bixbyite In2O3 (Ia-3), Be on In's site, charge 0, spin 1/2, on the In site with 6 O at a mean 2.19 Å, about C1 symmetry, nucleus: In with 6 O at 2.09 to 2.21 Å, 2.18 Å from the atom with the most spin
functional: hybrid DFT (HSE06)
remark: a lower, rearranged state exists; the isotropic part lacks core polarization
¹¹⁵In HFC tensor principal value closest to zero: -102 MHz
intermediate-magnitude principal value of the ¹¹⁵In hyperfine tensor: -105 MHz
¹¹⁵In hyperfine A-tensor eigenvalue with the largest absolute value: -114 MHz

alpha-germanium, vacancy–indium complex (V_Ge–In_Ge), at the measured lattice, charge 0, spin 1/2, about C2h symmetry, nucleus: In with 6 Ge at 2.87 to 2.90 Å, part of the defect, 2.87 Å from the atom with the most spin
functional: hybrid DFT (HSE06)
remark: probably depends on the cell's size; sensitive to the k-mesh; the isotropic part lacks core polarization
¹¹⁵In HFC tensor principal value closest to zero: -204 MHz
intermediate-magnitude principal value of the ¹¹⁵In hyperfine tensor: -207 MHz
¹¹⁵In hyperfine A-tensor eigenvalue with the largest absolute value: -222 MHz

IGZO (P2/m), lithium–lithium complex (Li_Zn–Li_Zn), Ga and Zn ordered in rows, charge -1, spin 1/2, about Cs symmetry, nucleus: In with 6 O at 2.14 to 2.26 Å, 3.06 Å from the atom with the most spin
functional: hybrid DFT (HSE06)
remark: the isotropic part lacks core polarization
¹¹⁵In HFC tensor principal value closest to zero: -18.2 MHz
intermediate-magnitude principal value of the ¹¹⁵In hyperfine tensor: -18.2 MHz
¹¹⁵In hyperfine A-tensor eigenvalue with the largest absolute value: -19.8 MHz

β-gallium(III) oxide (C2/m), sulfur–indium complex (S_O–In_Ga), charge +1, spin 1/2, on the O site with 3 Ga at a mean 1.91 Å and the Ga site with 6 O at a mean 2.00 Å, about C1 symmetry, nucleus: In with 5 O at 2.06 to 2.18 Å and 1 S at 2.53 Å, part of the defect, 2.53 Å from the atom with the most spin
functional: hybrid DFT (HSE06)
remark: this charge is never the stable one; the isotropic part lacks core polarization
¹¹⁵In HFC tensor principal value closest to zero: 41.9 MHz
intermediate-magnitude principal value of the ¹¹⁵In hyperfine tensor: 43.8 MHz
¹¹⁵In hyperfine A-tensor eigenvalue with the largest absolute value: 112 MHz

monoclinic hafnia (P2_1/c), niobium–indium complex (Nb_Hf–In_Hf), charge -1, spin 1/2, about C1 symmetry, nucleus: In with 7 O at 2.12 to 2.39 Å, part of the defect, 3.84 Å from the atom with the most spin
functional: hybrid DFT (HSE06)
remark: the isotropic part lacks core polarization
¹¹⁵In HFC tensor principal value closest to zero: 86.7 MHz
intermediate-magnitude principal value of the ¹¹⁵In hyperfine tensor: 86.9 MHz
¹¹⁵In hyperfine A-tensor eigenvalue with the largest absolute value: 92.4 MHz